Simulation summary

Ga3Au3SSe5 in Cm, fixed In3Ga3SSe5 cell
functional: BEEF-vdW
electronic density of states near the Fermi level (within about 0.4 eV): 0.320 states/eV per atom